gallium aluminum nitride (Ga5Al2N7) (Imm2), Imm2-type order, 29% pairs of dissimilar atoms / DFT (PBEsol) / volume 11 Å³ per atom